Simulation summary

Compound & Space group & Method & Result \\
\hline
AlNi6W & P4/mmm, #123 & r²SCAN & ⟨q_Bader⟩(W) 0.84 e; ⟨q_Bader⟩(Ni) -0.47 e; ⟨q_Bader⟩(Al) 1.95 e \\
La2Ir2Te & P63/mmc & r2SCAN+rVV10 & N(EF) 0.27 per eV per atom \\
C8H8DyNO9 & P-1 & r2SCAN+rVV10 & ⟨q_Bader⟩(N) -1.36 e; ⟨q_Bader⟩(H) 0.42 e; ⟨q_Bader⟩(Dy) 2.32 e; ⟨q_Bader⟩(C) 0.89 e; ⟨q_Bader⟩(O) -1.27 e \\
NpCs2Se4 & I4/mmm, #139 & r2SCAN+rVV10 & calculated band gap in the semiconducting spin channel 1.44 eV \\
Al8Ir2Cr & Immm, #71 & r²SCAN & N(EF) 0.12 per eV per atom \\
Bi2TlCs2 & C2/c, #15 & r2SCAN+rVV10 & Tl 6s contribution to N(EF) in states per eV per Tl atom 0.057; Tl 6p contribution to N(EF) in states per eV per Tl atom 0.078; Bi 6s contribution to N(EF) in states per eV per Bi atom 0.013; Bi 6p contribution to N(EF) in states per eV per Bi atom 0.42 \\
C8H10N4NiO6 & P2_1/c, #14 & r2SCAN+rVV10 & electron mass parallel to the c-axis 13 m₀ \\
Au2CuSr & R-3m, #166 & r²SCAN & ε2^inter(3 eV) 7.7; ε2^inter(5 eV) 4.2 \\
In2TeO6 & P4_2/mnm, #136 & r²SCAN & E_form -1.56 eV/atom \\
InMg2Ba5 & Pbam, #55 & r²SCAN & E_form -0.16 eV/atom \\
Ga5Ca & I4/mmm, #139 & r²SCAN & N(EF) 0.25 per eV per atom \\
RuAgRbBr6 & C2, #5 & r2SCAN+rVV10 shifted to the HSE06 gap & refractive index nb at 589 nm 1.96; na(589 nm) 2.01; c-axis refractive index at 589 nm 2.13 \\